Relaxed structures from a DFT study of an adatom of Cr on free-standing monolayer 1T-HfS2

They can include metastable forms and reference structures, such as a clean host or a free molecule. Learned potentials proposed many of the starting structures, and made any amorphous part.

A slab (CrHf36S72, charge -1, net moment 5 μB), relaxed in r2SCAN+rVV10:
109
Lattice="21.7999 0 0 -10.8999 18.8793 0 0 0 19" pbc="T T F"
S 1.823 1.048 7.629
S 9.082 1.048 7.627
S 12.715 1.046 7.616
S 16.342 1.046 7.608
S 19.985 1.043 7.609
S 5.458 1.051 7.623
S 0.001 4.189 7.628
S 3.636 4.191 7.622
S 7.267 4.192 7.626
S 10.897 4.192 7.613
S 14.532 4.192 7.612
S 18.169 4.19 7.61
S -1.816 7.339 7.617
S 1.817 7.338 7.62
S 5.451 7.339 7.62
S 9.082 7.34 7.616
S 12.715 7.341 7.613
S 16.35 7.341 7.61
S -3.635 10.488 7.619
S 0 10.487 7.613
S 3.634 10.487 7.619
S 7.267 10.487 7.613
S 10.896 10.48 7.61
S 14.532 10.491 7.612
S -5.453 13.636 7.631
S -1.819 13.635 7.622
S 1.817 13.633 7.62
S 5.451 13.634 7.619
S 9.076 13.636 7.614
S 12.715 13.636 7.611
S -7.263 16.784 7.631
S -3.634 16.783 7.624
S -0.001 16.781 7.622
S 3.633 16.78 7.613
S 7.266 16.771 7.614
S 10.894 16.775 7.666
Hf -0.001 0.047 9.031
Hf 3.676 0.023 9.044
Hf 18.14 0.007 9.029
Hf 14.533 6.291 9.048
Hf 10.894 12.557 9.03
Hf -9.042 15.706 9.033
Hf 7.284 -0.001 9.078
Hf 10.907 0.004 9.059
Hf 14.532 -0.002 9.06
Hf 9.091 3.149 9.063
Hf 16.351 3.148 9.057
Hf 1.822 3.165 9.071
Hf 5.46 3.16 9.076
Hf 12.722 3.15 9.053
Hf 19.971 3.153 9.068
Hf -0.005 6.294 9.055
Hf 3.636 6.299 9.059
Hf 7.275 6.295 9.057
Hf 10.907 6.294 9.054
Hf 18.16 6.292 9.056
Hf -1.819 9.436 9.057
Hf 1.816 9.439 9.056
Hf 5.45 9.439 9.055
Hf 9.082 9.437 9.06
Hf 12.72 9.438 9.059
Hf 16.347 9.432 9.057
Hf -3.634 12.578 9.058
Hf 0.001 12.582 9.057
Hf 3.637 12.586 9.056
Hf 7.268 12.577 9.057
Hf 14.534 12.57 9.071
Hf -5.43 15.726 9.073
Hf -1.809 15.729 9.061
Hf 1.818 15.731 9.057
Hf 5.444 15.735 9.056
Hf 9.051 15.712 9.061
S 0.002 2.095 10.514
S 3.639 2.098 10.503
S 7.272 2.1 10.514
S 10.905 2.097 10.498
S 14.536 2.097 10.5
S 18.16 2.099 10.494
S -1.816 5.245 10.501
S 1.816 5.249 10.503
S 9.086 5.247 10.497
S 12.721 5.245 10.496
S 16.35 5.247 10.493
S 5.453 5.251 10.505
S -3.632 8.389 10.501
S 0 8.389 10.495
S 3.634 8.391 10.503
S 7.266 8.39 10.497
S 10.902 8.39 10.501
S 14.537 8.387 10.495
S -5.447 11.534 10.504
S -1.816 11.535 10.496
S 1.819 11.536 10.496
S 5.451 11.536 10.497
S 9.089 11.534 10.501
S 12.716 11.529 10.497
S 10.913 14.609 10.544
S -7.267 14.685 10.516
S -3.629 14.678 10.506
S 0.003 14.681 10.505
S 3.635 14.682 10.497
S 7.267 14.682 10.517
S -5.446 17.833 10.504
S -1.808 17.828 10.506
S 1.817 17.828 10.497
S 5.451 17.835 10.499
S 9.026 17.877 10.542
S -9.028 17.861 10.552
Cr 10.886 16.773 11.392

A slab (CrHf36S72, charge -2, net moment 2 μB), relaxed in r2SCAN+rVV10:
109
Lattice="21.7999 0 0 -10.8999 18.8793 0 0 0 19" pbc="T T F"
S 5.446 1.046 7.646
S 16.356 1.046 7.645
S 1.811 1.051 7.648
S 19.99 1.051 7.648
S 10.901 10.495 7.645
S 9.079 13.64 7.647
S 12.722 13.64 7.647
S -7.267 16.775 7.647
S 7.269 16.775 7.647
S 10.901 16.782 7.637
S 9.081 1.047 7.653
S 12.72 1.047 7.653
S 0.001 4.188 7.666
S 3.628 4.191 7.658
S 7.264 4.194 7.653
S 10.901 4.195 7.652
S 14.537 4.194 7.653
S 18.174 4.191 7.657
S -1.815 7.339 7.663
S 1.817 7.339 7.663
S 5.448 7.344 7.656
S 9.084 7.346 7.653
S 12.717 7.346 7.652
S 16.354 7.344 7.655
S -3.634 10.491 7.663
S 0.001 10.489 7.664
S 3.636 10.491 7.663
S 7.268 10.496 7.657
S 14.533 10.497 7.657
S -5.455 13.639 7.665
S -1.819 13.636 7.663
S 1.82 13.636 7.663
S 5.457 13.639 7.665
S -3.64 16.779 7.658
S 0.001 16.778 7.656
S 3.641 16.779 7.657
Hf 10.9 0.003 9.088
Hf 1.814 3.116 9.106
Hf 5.434 3.125 9.092
Hf 9.076 3.142 9.083
Hf 12.724 3.143 9.083
Hf 16.368 3.125 9.092
Hf 19.988 3.116 9.105
Hf 0.001 6.276 9.104
Hf 3.638 6.279 9.101
Hf 7.27 6.292 9.088
Hf 10.9 6.302 9.083
Hf 14.532 6.292 9.087
Hf 18.163 6.279 9.1
Hf -1.821 9.436 9.1
Hf 1.823 9.436 9.1
Hf 5.465 9.443 9.1
Hf 16.336 9.443 9.1
Hf 9.094 9.466 9.091
Hf 12.707 9.466 9.091
Hf -3.647 12.595 9.103
Hf 0.001 12.593 9.1
Hf 3.649 12.595 9.103
Hf 7.292 12.605 9.105
Hf 10.901 12.62 9.083
Hf 14.509 12.605 9.105
Hf -5.478 15.745 9.105
Hf -1.826 15.744 9.1
Hf 1.827 15.744 9.1
Hf 5.479 15.745 9.105
Hf 9.101 15.742 9.103
Hf 12.701 15.743 9.103
Hf -7.295 18.862 9.084
Hf -3.66 18.875 9.092
Hf 3.661 18.876 9.092
Hf 7.297 18.862 9.084
Hf 10.901 18.86 9.104
S 3.637 2.101 10.547
S 7.265 2.096 10.533
S 10.901 2.099 10.528
S 14.537 2.096 10.532
S 18.165 2.101 10.546
S -1.816 5.241 10.54
S 1.818 5.241 10.54
S 5.453 5.244 10.533
S 9.085 5.244 10.528
S 12.716 5.244 10.528
S 16.349 5.243 10.532
S -3.634 8.39 10.535
S 0.001 8.391 10.536
S 3.636 8.39 10.535
S 7.269 8.39 10.532
S 10.901 8.394 10.532
S 14.532 8.39 10.532
S -5.452 11.539 10.539
S -1.816 11.538 10.535
S 1.818 11.538 10.536
S 5.454 11.539 10.539
S 9.082 11.533 10.546
S 12.719 11.533 10.546
S -3.635 14.686 10.54
S 0.001 14.686 10.535
S 3.637 14.686 10.54
S -5.445 17.831 10.546
S -1.816 17.832 10.533
S 1.817 17.833 10.532
S 5.446 17.831 10.546
S 0.001 2.088 10.561
S 10.901 14.607 10.611
S -7.275 14.689 10.561
S 7.276 14.689 10.561
S -9.016 17.869 10.612
S 9.017 17.869 10.612
Cr 10.901 16.782 11.363

A slab (CrHf36S72, charge -2, net moment 4 μB), relaxed in r2SCAN+rVV10:
109
Lattice="21.7999 0 0 -10.8999 18.8793 0 0 0 19" pbc="T T F"
S 1.819 1.04 7.638
S 5.45 1.046 7.643
S 9.085 1.046 7.647
S 12.72 1.046 7.647
S 16.349 1.041 7.641
S -0.005 4.202 7.639
S 3.639 4.198 7.633
S 7.268 4.193 7.639
S 10.903 4.193 7.641
S 14.532 4.196 7.638
S 18.174 4.201 7.641
S 1.815 7.342 7.644
S 5.45 7.342 7.638
S 9.085 7.341 7.632
S 12.72 7.341 7.64
S 16.354 7.341 7.645
S 3.632 10.491 7.647
S 7.267 10.49 7.638
S 10.903 10.49 7.638
S 14.537 10.49 7.645
S 5.449 13.639 7.645
S 9.084 13.631 7.632
S 12.719 13.638 7.642
S 7.259 16.784 7.639
S 10.909 16.786 7.638
S 19.985 1.048 7.705
S -1.815 7.34 7.658
S -3.631 10.489 7.657
S 0 10.489 7.658
S -5.447 13.636 7.656
S -1.815 13.635 7.654
S 1.817 13.636 7.658
S -7.267 16.782 7.656
S -3.632 16.78 7.657
S 0.002 16.78 7.659
S 3.637 16.783 7.66
Hf 3.636 0.01 9.095
Hf 7.268 0.005 9.092
Hf 10.9 0.005 9.094
Hf 14.532 0.008 9.101
Hf 1.825 3.149 9.058
Hf 5.445 3.145 9.085
Hf 12.722 3.145 9.089
Hf -1.815 3.186 9.089
Hf 9.083 3.152 9.083
Hf 16.342 3.152 9.063
Hf 0.011 6.29 9.1
Hf 3.63 6.287 9.085
Hf 7.265 6.292 9.073
Hf 10.902 6.293 9.075
Hf 14.538 6.29 9.088
Hf 18.159 6.291 9.099
Hf -1.815 9.432 9.092
Hf 1.823 9.438 9.093
Hf 5.456 9.437 9.081
Hf 9.084 9.442 9.072
Hf 12.713 9.438 9.081
Hf 16.346 9.439 9.092
Hf -3.633 12.587 9.099
Hf 0.002 12.586 9.102
Hf 3.639 12.583 9.093
Hf 7.27 12.593 9.084
Hf 10.899 12.592 9.084
Hf 14.531 12.584 9.09
Hf -5.457 15.738 9.093
Hf -1.816 15.734 9.101
Hf 1.825 15.736 9.094
Hf 5.459 15.727 9.102
Hf 9.086 15.724 9.058
Hf 12.71 15.726 9.095
Hf -10.866 18.86 9.093
Hf 7.234 18.858 9.087
S 3.639 2.105 10.532
S 7.269 2.1 10.526
S 10.899 2.101 10.528
S 14.531 2.105 10.536
S 1.827 5.244 10.532
S 5.451 5.245 10.526
S 9.084 5.246 10.521
S 12.717 5.245 10.529
S 16.343 5.244 10.535
S -3.634 8.391 10.537
S 0.003 8.391 10.536
S 3.638 8.392 10.526
S 7.269 8.39 10.519
S 10.899 8.391 10.52
S 14.531 8.392 10.526
S -5.451 11.537 10.539
S -1.816 11.535 10.536
S 1.82 11.536 10.541
S 5.452 11.534 10.526
S 9.085 11.537 10.526
S 12.717 11.535 10.525
S -7.267 14.682 10.535
S -3.635 14.685 10.536
S 0.003 14.685 10.537
S 3.635 14.683 10.538
S 7.274 14.676 10.533
S 10.897 14.676 10.531
S -5.449 17.832 10.536
S -1.816 17.833 10.541
S 1.817 17.832 10.539
S 0.066 2.136 10.582
S 18.104 2.135 10.583
S -1.815 5.25 10.554
S -9.077 17.827 10.552
S 5.447 17.827 10.555
S 9.084 17.754 10.583
Cr 19.986 1.048 11.368

A slab (CrHf36S72, charge +2, net moment 4 μB), relaxed in HSE06:
109
Lattice="21.8967 0 0 -10.9484 18.9631 0 0 0 19" pbc="T T F"
S 1.878 1.053 7.53
S 20.014 1.065 7.509
S 12.755 13.639 7.513
S 9.144 13.653 7.54
S 10.941 16.848 7.475
S -7.277 16.9 7.538
S 7.277 16.893 7.543
S 5.518 1.077 7.608
S 16.374 1.078 7.591
S 0.005 4.216 7.554
S 3.682 4.211 7.604
S 14.576 4.21 7.638
S 18.217 4.216 7.583
S -1.83 7.374 7.568
S 1.838 7.374 7.577
S 5.495 7.364 7.616
S 9.129 7.357 7.647
S 12.761 7.355 7.636
S 16.403 7.363 7.596
S -3.653 10.532 7.57
S 0.005 10.539 7.575
S 3.661 10.533 7.585
S 7.313 10.515 7.604
S 10.946 10.478 7.589
S 14.586 10.508 7.584
S -5.471 13.699 7.559
S -1.819 13.707 7.581
S 1.828 13.706 7.587
S 5.48 13.699 7.578
S -3.637 16.884 7.609
S 0.001 16.878 7.621
S 3.641 16.878 7.608
S 9.125 1.064 7.66
S 12.763 1.064 7.651
S 7.311 4.207 7.658
S 10.942 4.208 7.671
Hf -0.014 0.072 8.785
Hf -9.07 15.75 8.795
Hf 9.069 15.766 8.821
Hf 3.759 0.065 8.961
Hf 18.145 0.068 8.956
Hf -1.835 3.202 8.98
Hf 1.83 3.197 8.993
Hf -3.649 6.336 9.007
Hf 0 6.338 8.989
Hf 3.648 6.335 9.024
Hf -5.461 9.473 9.009
Hf -1.819 9.485 9.001
Hf 1.823 9.486 9.01
Hf 5.464 9.475 9.029
Hf 10.955 12.521 8.959
Hf -7.269 12.61 8.984
Hf -3.635 12.633 8.993
Hf 0.003 12.637 9.012
Hf 3.641 12.636 9.008
Hf 7.276 12.615 9.009
Hf -5.441 15.788 8.999
Hf -1.813 15.793 9.028
Hf 1.816 15.795 9.031
Hf 5.442 15.794 9.011
Hf 10.95 0.003 9.084
Hf 14.557 0.001 9.08
Hf 5.494 3.201 9.093
Hf 9.131 3.164 9.117
Hf 12.765 3.165 9.105
Hf 16.401 3.2 9.064
Hf 7.303 6.32 9.08
Hf 10.949 6.31 9.103
Hf 14.595 6.319 9.062
Hf 9.107 9.445 9.074
Hf 12.794 9.443 9.061
Hf -3.605 18.959 9.096
S -0.007 2.052 10.359
S 3.619 2.079 10.448
S 18.269 2.095 10.432
S -1.816 5.258 10.43
S 1.81 5.256 10.439
S -3.642 8.431 10.443
S -0.001 8.423 10.435
S -5.478 11.599 10.433
S -1.829 11.588 10.438
S 1.829 11.59 10.446
S 9.141 11.614 10.445
S 12.773 11.609 10.434
S -3.667 14.741 10.444
S -7.35 14.768 10.366
S 7.353 14.777 10.39
S 10.971 14.763 10.399
S -9.206 17.868 10.394
S 5.511 17.911 10.447
S 9.163 17.919 10.396
S 7.284 2.099 10.524
S 10.951 2.096 10.535
S 14.614 2.105 10.507
S 5.452 5.28 10.504
S 9.116 5.275 10.533
S 12.787 5.275 10.524
S 16.443 5.279 10.483
S 3.641 8.432 10.458
S 7.285 8.44 10.499
S 10.954 8.441 10.504
S 14.618 8.438 10.482
S 5.481 11.602 10.453
S 0 14.738 10.461
S 3.666 14.747 10.454
S -5.516 17.899 10.45
S -1.825 17.884 10.508
S 1.829 17.89 10.503
Cr 10.943 16.856 11.525

A slab (CrHf36S72, charge +1, net moment 5 μB), relaxed in HSE06:
109
Lattice="21.8967 0 0 -10.9484 18.9631 0 0 0 19" pbc="T T F"
S 1.826 1.049 7.531
S 20.072 1.049 7.532
S 5.489 1.062 7.525
S 9.125 1.056 7.535
S 12.773 1.057 7.536
S 16.409 1.062 7.525
S 0 4.208 7.528
S 3.654 4.211 7.529
S 7.303 4.213 7.532
S 10.949 4.214 7.537
S 14.595 4.214 7.534
S 18.244 4.212 7.53
S -1.825 7.374 7.52
S 1.826 7.374 7.519
S 5.478 7.374 7.524
S 9.126 7.373 7.531
S 12.772 7.374 7.532
S 16.42 7.374 7.525
S -3.651 10.538 7.521
S 0 10.537 7.518
S 3.652 10.538 7.52
S 7.304 10.536 7.528
S 10.949 10.521 7.522
S 14.594 10.535 7.529
S -5.479 13.701 7.53
S -1.826 13.699 7.523
S 1.826 13.699 7.522
S 5.48 13.701 7.53
S 9.129 13.7 7.53
S 12.769 13.7 7.531
S -7.302 16.86 7.532
S -3.649 16.862 7.532
S 0 16.861 7.529
S 3.65 16.862 7.532
S 7.303 16.86 7.532
S 10.949 16.857 7.571
Hf -0.001 0.041 8.937
Hf 3.703 0.032 8.929
Hf 18.192 0.033 8.93
Hf 1.823 9.484 8.95
Hf 10.949 12.582 8.927
Hf -9.089 15.784 8.939
Hf 9.089 15.784 8.937
Hf 7.321 0.001 8.976
Hf 10.948 0.003 8.966
Hf 14.575 0.001 8.977
Hf -1.831 3.181 8.962
Hf 1.833 3.18 8.962
Hf 5.486 3.181 8.973
Hf 9.128 3.164 8.973
Hf 12.769 3.164 8.974
Hf 16.412 3.182 8.975
Hf -3.648 6.33 8.953
Hf 0.001 6.329 8.95
Hf 3.65 6.33 8.952
Hf 7.301 6.321 8.961
Hf 10.949 6.317 8.971
Hf 14.596 6.322 8.962
Hf -5.467 9.479 8.954
Hf -1.822 9.484 8.951
Hf 5.468 9.479 8.952
Hf 9.113 9.464 8.971
Hf 12.784 9.464 8.972
Hf -7.286 12.627 8.962
Hf -3.643 12.64 8.953
Hf 0 12.64 8.953
Hf 3.644 12.64 8.952
Hf 7.287 12.627 8.962
Hf -5.453 15.801 8.964
Hf -1.818 15.8 8.957
Hf 1.819 15.799 8.957
Hf 5.454 15.801 8.964
S 0.001 2.104 10.397
S 3.653 2.106 10.39
S 7.299 2.109 10.402
S 10.948 2.106 10.404
S 14.598 2.109 10.403
S 18.245 2.105 10.39
S -1.823 5.271 10.391
S 1.824 5.271 10.39
S 5.472 5.275 10.397
S 9.121 5.271 10.401
S 12.776 5.271 10.402
S 16.426 5.275 10.399
S -3.646 8.431 10.388
S 0.001 8.429 10.385
S 3.648 8.431 10.387
S 7.293 8.429 10.396
S 10.948 8.429 10.399
S 14.605 8.429 10.398
S -5.472 11.589 10.392
S -1.824 11.589 10.387
S 1.826 11.589 10.386
S 5.473 11.589 10.391
S 9.129 11.588 10.388
S 12.769 11.588 10.389
S -3.648 14.748 10.394
S 0.001 14.746 10.391
S 3.649 14.747 10.394
S 10.948 14.696 10.426
S -7.302 14.752 10.398
S 7.304 14.752 10.398
S -9.077 17.938 10.426
S -5.475 17.915 10.392
S -1.821 17.905 10.402
S 1.822 17.905 10.402
S 5.476 17.915 10.392
S 9.079 17.937 10.426
Cr 10.95 16.856 11.482

A slab (CrHf36S72, charge -1, net moment 3 μB), relaxed in HSE06:
109
Lattice="21.8967 0 0 -10.9484 18.9631 0 0 0 19" pbc="T T F"
S 1.818 1.057 7.602
S 5.471 1.059 7.594
S 9.121 1.055 7.595
S 12.777 1.052 7.587
S 16.427 1.051 7.577
S 20.088 1.052 7.583
S 0.001 4.207 7.598
S 3.649 4.211 7.6
S 7.297 4.213 7.599
S 10.948 4.215 7.594
S 14.601 4.212 7.587
S 18.255 4.208 7.586
S -1.824 7.371 7.591
S 1.825 7.371 7.594
S 5.475 7.374 7.598
S 9.124 7.376 7.599
S 12.771 7.377 7.595
S 16.424 7.375 7.587
S -3.654 10.537 7.591
S 0 10.535 7.589
S 3.652 10.537 7.594
S 7.301 10.538 7.6
S 10.942 10.536 7.594
S 14.592 10.544 7.597
S -5.487 13.703 7.607
S -1.828 13.699 7.591
S 1.829 13.697 7.591
S 5.481 13.698 7.598
S 9.117 13.7 7.602
S 12.762 13.705 7.609
S 7.309 16.843 7.583
S -7.313 16.861 7.609
S -3.659 16.857 7.597
S 0.001 16.855 7.587
S 3.659 16.853 7.587
S 10.941 16.86 7.614
Hf 3.646 0.017 9.021
Hf 10.958 0.001 9.02
Hf 1.815 3.148 9.032
Hf 16.441 3.137 9.019
Hf 20.068 3.13 9.03
Hf 5.473 3.158 9.036
Hf 9.13 3.153 9.027
Hf 12.789 3.152 9.016
Hf -0.008 6.309 9.029
Hf 3.647 6.317 9.028
Hf 7.304 6.318 9.03
Hf 10.959 6.32 9.027
Hf 14.602 6.313 9.02
Hf 18.243 6.304 9.026
Hf -1.83 9.477 9.021
Hf 1.824 9.482 9.022
Hf 5.477 9.486 9.028
Hf 9.125 9.485 9.036
Hf 12.771 9.49 9.036
Hf 16.415 9.476 9.027
Hf -3.654 12.645 9.025
Hf 0.001 12.649 9.021
Hf 10.931 12.637 9.021
Hf 3.656 12.655 9.029
Hf 7.304 12.657 9.033
Hf -9.121 15.801 9.027
Hf -1.823 15.813 9.027
Hf 1.837 15.815 9.027
Hf 5.499 15.821 9.031
Hf 7.326 18.947 9.003
Hf -3.658 18.96 9.036
Hf 3.679 18.959 9.019
Hf 14.59 12.642 9.05
Hf -5.478 15.809 9.05
Hf 9.13 15.807 9.058
Hf 10.948 18.956 9.056
S 0.002 2.103 10.493
S 3.651 2.109 10.475
S 7.301 2.108 10.469
S 10.955 2.105 10.46
S 14.605 2.103 10.459
S 18.247 2.108 10.467
S -1.824 5.264 10.461
S 1.824 5.268 10.463
S 5.474 5.27 10.466
S 9.126 5.266 10.462
S 12.778 5.263 10.46
S 16.425 5.265 10.456
S -3.648 8.427 10.455
S -0.001 8.429 10.455
S 3.648 8.429 10.459
S 7.297 8.427 10.467
S 10.949 8.426 10.469
S 14.603 8.423 10.462
S -5.469 11.586 10.466
S -1.824 11.588 10.453
S 1.823 11.589 10.455
S 5.473 11.589 10.464
S 9.123 11.587 10.475
S 12.777 11.58 10.472
S -3.645 14.746 10.466
S 0.002 14.749 10.455
S 7.303 14.749 10.494
S 10.97 14.673 10.546
S -7.302 14.751 10.488
S 3.653 14.751 10.461
S -9.046 17.929 10.546
S -5.464 17.911 10.471
S -1.818 17.908 10.462
S 1.828 17.909 10.457
S 5.473 17.909 10.467
S 9.05 17.952 10.541
Cr 10.933 16.866 11.423

A slab (CrHf36S72, charge -2, net moment 2 μB), relaxed in HSE06:
109
Lattice="21.8967 0 0 -10.9484 18.9631 0 0 0 19" pbc="T T F"
S 5.463 1.047 7.605
S 9.119 1.049 7.607
S 12.777 1.05 7.607
S 16.434 1.047 7.604
S 1.81 1.052 7.613
S 20.087 1.052 7.613
S 0 4.205 7.625
S 3.64 4.207 7.614
S 7.293 4.212 7.607
S 10.949 4.214 7.604
S 14.604 4.212 7.607
S 18.257 4.208 7.614
S -1.823 7.371 7.618
S 1.823 7.371 7.617
S 5.47 7.377 7.609
S 9.123 7.38 7.607
S 12.774 7.381 7.608
S 16.427 7.377 7.611
S -3.652 10.538 7.619
S 0 10.535 7.616
S 3.652 10.538 7.617
S 7.3 10.546 7.613
S 10.949 10.548 7.605
S 14.597 10.547 7.616
S -5.482 13.7 7.627
S -1.829 13.696 7.618
S 1.828 13.696 7.617
S 5.482 13.7 7.624
S 9.118 13.709 7.613
S 12.78 13.709 7.614
S -7.307 16.844 7.614
S 7.308 16.844 7.613
S -3.66 16.851 7.615
S 0 16.851 7.61
S 3.66 16.851 7.613
S 10.949 16.856 7.624
Hf 10.948 0.002 9.038
Hf 5.452 3.131 9.042
Hf 16.444 3.132 9.042
Hf 9.115 3.155 9.029
Hf 12.782 3.155 9.029
Hf 7.301 6.32 9.037
Hf 10.948 6.332 9.03
Hf 14.596 6.32 9.038
Hf -1.831 9.478 9.049
Hf 1.831 9.478 9.048
Hf 9.138 9.515 9.042
Hf 12.759 9.515 9.043
Hf 0 12.649 9.049
Hf 10.949 12.699 9.043
Hf -7.347 18.934 9.042
Hf 7.347 18.935 9.042
Hf -3.685 18.958 9.043
Hf 3.685 18.959 9.041
Hf 1.82 3.121 9.061
Hf 20.077 3.121 9.061
Hf 0 6.301 9.056
Hf 3.654 6.305 9.051
Hf 18.243 6.305 9.052
Hf 5.491 9.486 9.051
Hf 16.407 9.486 9.053
Hf -3.666 12.652 9.057
Hf 3.667 12.652 9.055
Hf 7.331 12.666 9.061
Hf 14.567 12.665 9.063
Hf -5.51 15.818 9.063
Hf -1.837 15.814 9.052
Hf 1.837 15.814 9.051
Hf 5.51 15.818 9.061
Hf 9.15 15.818 9.091
Hf 12.747 15.818 9.092
Hf 10.949 18.932 9.091
S 0 2.105 10.523
S 3.652 2.112 10.498
S 7.297 2.106 10.479
S 10.949 2.11 10.471
S 14.6 2.106 10.478
S 18.244 2.112 10.497
S -1.826 5.266 10.488
S 1.826 5.266 10.488
S 5.477 5.267 10.477
S 9.126 5.266 10.471
S 12.771 5.266 10.472
S 16.42 5.266 10.478
S -3.65 8.427 10.481
S 0.001 8.429 10.481
S 3.651 8.427 10.479
S 7.301 8.426 10.477
S 10.948 8.43 10.478
S 14.595 8.426 10.478
S -5.475 11.588 10.489
S -1.824 11.588 10.482
S 1.825 11.588 10.48
S 5.476 11.588 10.487
S 9.12 11.583 10.498
S 12.776 11.583 10.499
S -7.3 14.75 10.525
S 7.3 14.75 10.523
S -3.649 14.751 10.489
S 0.001 14.751 10.48
S 3.65 14.751 10.487
S -5.468 17.91 10.499
S -1.824 17.913 10.478
S 1.825 17.912 10.477
S 5.468 17.909 10.497
S 10.948 14.666 10.592
S -9.052 17.952 10.591
S 9.051 17.951 10.591
Cr 10.948 16.856 11.396

A slab (CrHf36S72, charge +2, net moment 4 μB), relaxed in rev-vdW-DF2:
109
Lattice="21.7761 0 0 -10.888 18.8586 0 0 0 19" pbc="T T F"
S 1.858 1.059 7.587
S 19.927 1.051 7.603
S -0.003 4.19 7.625
S 3.659 4.191 7.648
S -1.827 7.332 7.639
S 1.822 7.332 7.63
S -3.641 10.475 7.646
S -0.004 10.48 7.633
S 3.635 10.473 7.631
S 7.274 10.452 7.649
S -5.453 13.625 7.647
S -1.819 13.631 7.647
S 1.811 13.632 7.641
S 5.444 13.623 7.628
S 9.085 13.577 7.589
S 12.688 13.591 7.619
S -7.242 16.79 7.62
S 7.24 16.79 7.607
S 10.897 16.756 7.587
S 5.495 1.074 7.653
S 9.084 1.057 7.713
S 12.707 1.058 7.725
S 16.292 1.071 7.672
S 7.283 4.186 7.701
S 10.899 4.184 7.736
S 14.51 4.181 7.723
S 18.119 4.185 7.671
S 5.466 7.322 7.658
S 9.09 7.314 7.7
S 12.699 7.318 7.711
S 16.312 7.322 7.679
S 10.89 10.419 7.652
S 14.502 10.461 7.671
S -3.623 16.785 7.673
S 0.001 16.786 7.681
S 3.622 16.79 7.674
Hf 0.013 0.074 8.91
Hf -9.018 15.681 8.941
Hf 9.017 15.666 8.915
Hf 3.726 0.064 9.029
Hf 18.053 0.055 9.032
Hf 10.882 12.457 9.03
Hf -1.818 3.182 9.085
Hf 1.827 3.186 9.07
Hf 5.465 3.18 9.146
Hf -3.625 6.3 9.103
Hf 0.002 6.303 9.069
Hf 3.631 6.301 9.087
Hf 7.264 6.283 9.14
Hf -5.433 9.423 9.106
Hf -1.811 9.433 9.086
Hf 1.81 9.432 9.077
Hf 5.433 9.42 9.087
Hf 9.053 9.394 9.145
Hf -7.233 12.546 9.101
Hf 7.228 12.539 9.073
Hf -3.619 12.566 9.085
Hf -0.001 12.567 9.087
Hf 3.616 12.562 9.072
Hf -5.409 15.706 9.102
Hf -1.803 15.709 9.107
Hf 1.805 15.705 9.105
Hf 5.41 15.7 9.088
Hf 7.299 0.001 9.162
Hf 10.889 0.004 9.163
Hf 9.082 3.148 9.184
Hf 12.698 3.146 9.2
Hf 16.319 3.179 9.179
Hf 10.888 6.276 9.183
Hf 14.515 6.284 9.161
Hf 12.721 9.394 9.159
Hf 3.592 18.852 9.181
S 0.011 2.048 10.48
S 3.613 2.085 10.53
S 18.181 2.063 10.545
S -1.797 5.232 10.54
S 1.809 5.234 10.53
S 0.003 8.379 10.53
S 3.622 8.386 10.538
S -1.816 11.525 10.538
S 1.818 11.523 10.531
S 5.445 11.532 10.532
S 9.075 11.543 10.531
S 12.683 11.553 10.544
S 10.863 14.64 10.532
S -7.303 14.693 10.507
S 3.643 14.656 10.543
S 7.305 14.681 10.484
S -9.069 17.846 10.529
S -5.481 17.814 10.545
S 5.491 17.799 10.547
S 9.108 17.794 10.514
S 7.245 2.092 10.603
S 10.887 2.082 10.631
S 14.536 2.086 10.622
S 9.061 5.245 10.62
S 12.714 5.246 10.63
S 5.425 5.252 10.578
S 16.358 5.252 10.601
S -3.618 8.387 10.552
S 7.238 8.391 10.578
S 10.884 8.394 10.602
S 14.535 8.394 10.595
S -5.445 11.535 10.552
S -3.64 14.663 10.552
S 0.001 14.656 10.554
S -1.817 17.789 10.597
S 1.816 17.782 10.603
Cr 10.911 16.748 11.413
